Computed values

Crystal & Space group & Method & Incompressibility [GPa] \\
\hline
BaNbSb2 & R-3m & PET-OMAD-S (machine-learned potential) & 59 \\